DFT results

PBEsol on r²SCAN+rVV10 geometries run on Al in place of Hf paired with a vacancy of O at the 180° domain wall on (100) in polar orthorhombic (Pca21) HfO2, with the tetragonal pattern kept and the polar layers in register, charge +1, defect at (0, 0, 0) and (0.25, -0.25, -0.25) of the non-polar parent's cell, 3-fold O site, one defect per 51 Å² of wall (remark: not checked against measurements; uncorrected for its images' field, which can attract the wall) finished: size of its energy difference between the two domains = 0.363 eV
HSE06 on r²SCAN+rVV10 geometries run on La in place of Hf paired with a vacancy of O at the 180° domain wall on (110) in polar orthorhombic (Pca21) Hf0.5Zr0.5O2, with the tetragonal pattern reversed and the polar layers in register, cations ordered in planes that alternate along c, charge +1, defect at (0, 0, 0) and (0.25, -0.25, 0.25) of the non-polar parent's cell, 3-fold O site, one defect per 74 Å² of wall (remark: not checked against measurements; the defect changes its form as the wall passes; uncorrected for its images' field, which can attract the wall) finished: size of its energy difference between the two domains = 0.001 eV
PBEsol on r²SCAN+rVV10 geometries run on La in place of Hf at the head-to-tail 90° domain wall on (011) in polar orthorhombic (Pca21) HfO2, a twin that exchanges b and c, by the operation (a,c,b), charge -1, defect at (0, 0, 0) of the non-polar parent's cell, one defect per 74 Å² of wall (remark: not checked against measurements; the periodic cell distorts the wall's potential step; uncorrected for its images' field, which can attract the wall) finished: size of its energy difference between the two domains = 0.001 eV
r²SCAN on r²SCAN+rVV10 geometries run on Y in place of Zr paired with a vacancy of O at the 180° domain wall on (100) in polar orthorhombic (Pca21) ZrO2, with the tetragonal pattern reversed and the polar layers in register, charge +1, defect at (0, 0, 0) and (0.25, -0.25, -0.25) of the non-polar parent's cell, 3-fold O site, one defect per 51 Å² of wall (remark: not checked against measurements; uncorrected for its images' field, which can attract the wall) finished: size of its energy difference between the two domains = 0.091 eV
r²SCAN on r²SCAN+rVV10 geometries run on V_O at the 180° domain wall parallel to (010) in the polar orthorhombic Pca2₁ phase of Hf0.5Zr0.5O2, polar layers in register with no change of tetragonal pattern, alternating cation planes normal to c, defect with q = +1 at (0.25, 0.75, 0.25) referred to the non-polar parent cell, O site in 3-fold coordination, domain boundary area of 53 Å² per defect (remark: not checked against measurements; uncorrected for its images' field, which can attract the wall) finished: size of its energy difference between the two domains = 0.039 eV
PBEsol on r²SCAN+rVV10 geometries run on substitutional Sr on the Hf site with a paired O vacancy at the 180° domain boundary on the (010) plane in polar Pca2₁ HfO2, with tetragonal displacements continuing across the wall and no slip of the polar layers, defect associate of charge 0 occupying (0, 0, 0) and (0.25, -0.25, -0.25) in reduced coordinates of the nonpolar parent, 3-fold coordinated oxygen site, 53 Å² of wall per associate (remark: not checked against measurements; the defect's form is only metastable; the defect changes its form as the wall passes) finished: size of its energy difference between the two domains = 0.354 eV
r²SCAN+rVV10 run on Y in place of Hf at the 180° domain wall on (010) in polar orthorhombic (Pca21) Hf0.5Zr0.5O2, with the tetragonal pattern kept and the polar layers in register, cations ordered in planes that alternate along c, charge -1, defect at (0, 0, 0) of the non-polar parent's cell, one defect per 53 Å² of wall (remark: not checked against measurements; uncorrected for its images' field, which can attract the wall) finished: size of its energy difference between the two domains = 0.000 eV
r²SCAN on r²SCAN+rVV10 geometries run on N-for-O substitution at the (010)-plane 180° ferroelectric domain wall in o-phase (Pca2_1) Hf0.5Zr0.5O2, with the tetragonal pattern kept and the polar layers in register, cations ordered in planes that alternate along c, at +1% biaxial strain across the polar axis, charge -1, defect at (0.25, 0.75, 0.25) of the non-polar parent's cell, 3-fold O site, one defect per 53 Å² of wall (remark: not checked against measurements; uncorrected for its images' field, which can attract the wall) finished: size of its energy difference between the two domains = 0.013 eV